Calculated properties

formula, symmetry, method, result
AuSc4N3, P63/mmc, DFT-r2SCAN, net magnetization 0.082 T; spin polarisation P(E_F) -34 %
CeIrH6 (cerium iridium hydride), R-3m, DFT-r2SCAN, net magnetization 0.16 T
C18H28CoF6O6, P-1, r²SCAN+rVV10, net magnetization 0.067 T
Fe2RhPd, P4/mmm, DFT-r2SCAN, net magnetization 1.68 T; spin polarisation P(E_F) -59 %
MgVAs2O7, P21/c, r²SCAN+U, net magnetization 0.083 T
TiNb3Cr8, P3m1, DFT-r2SCAN, net magnetization 0.010 T; spin polarisation P(E_F) 4 %
CePu2O4 (cerium plutonium oxide), Fd-3m, r²SCAN+U, net magnetization 1.10 T; spin polarisation P(E_F) 92 %
intermetallic VWMoRu, F-43m, DFT-r2SCAN, net magnetization 0.10 T; spin polarisation P(E_F) 37 %
intermetallic La5Mg4In, P4/mmm, DFT-r2SCAN, net magnetization 0.00 T; spin polarisation P(E_F) 3 %
MgMn5Ti(PO4)6, P1, r²SCAN+U, net magnetization 0.075 T
Y2Fe4RhB4, Fmmm, DFT-r2SCAN, net magnetization 0.018 T; spin polarisation P(E_F) 6 %
Gd3MnB7 (gadolinium manganese boride), Cmcm, DFT-r2SCAN, net magnetization 1.87 T; spin polarisation P(E_F) 16 %